Compound  Symmetry  Method  Unit-cell parameter a [Å]  Unit-cell parameter c [Å]  Crystal density [g/cm³]  Average nearest-neighbor distance ⟨d_NN⟩ [Å]  Shortest Co nearest-neighbour distance [Å]  Longest Co bond length in the first coordination shell [Å]
HfCoNiSi2  I-4m2, no. 119  GGA-PBE  3.735  9.696  8.650  2.382  2.257  2.257